First-principles data

CaMn6AlGe5 (Cm); DFT (r2SCAN); resistivity–mean free path product along the worst axis 60.6 ×10⁻¹⁶ Ω m²
CaAc2TlN (P4/mmm); r2SCAN+rVV10; resistivity–mean free path product along the worst axis 101 ×10⁻¹⁶ Ω m²